DFT results

Q: What does PBE0-D3(BJ)//ωB97X-D3(BJ) give for the gas-phase dissociative ionization e⁻ + Ti(NMe2)(OH)3 → Ti(OH)3⁺ + NMe2 + 2 e⁻ (remark: not checked against measurements)?
A: The E_th (thermochemical, 0 K) is 10.26 eV.

Q: What does optB88-vdW on rev-vdW-DF2 geometries give for an ordered monolayer of the phosphonic acid C6H7O3P (R-PO(OH)2 → RPO3H* + ½ H2, R = phenyl) on Ta(110) (clean surface) (molecules packed at 3.72 per nm², 2 to a cell) (remark: this kind of calculation missed its lab check; such changes were mostly too negative; noisy by about 0.05 eV)?
A: The WF shift vs. uncoated substrate is -2.60 eV.

Q: What does r2SCAN on r2SCAN+rVV10 geometries give for a substrate-free Hf0.5Zr0.5O2 film with a thickness of 4 cation layers, cut parallel to the (001) plane of the polar Pca21 crystal (polarized along c, alternating planes of hafnium and zirconium, F⁻ attached to the positive face and fluorine substituted for oxygen on the negative face, 1 of each per 26 Å²) (remark: not checked against measurements; rough, as the bare film leaves this phase)?
A: The energy change ΔE on adding charges to the faces of the bare film by uptake of HF and loss of H2O (per pair, negative when favoured) is -1.529 eV.

Task: estimate the PBE0-D4//rev-vdW-DF2 result for gaseous TiC10H30N6Si in the saturated vapor over solid Ti2(C6H18N4Si)2(NMe2)4 (C6H18N4Si has SMILES CN(C)[Si]([N-2])(N(C)C)N(C)C) (crystalline molecular solid, P-1 symmetry, primitive-cell Z = 1) (remark: the same calculation in rev-vdW-DF2 missed its lab check on differences between like compounds; melting and decomposition are ignored; this method overstates metal-organics' vapor pressures, on average over tenfold).
Answer: mole fraction at T(P_vap = 1 Torr) 2.8e-24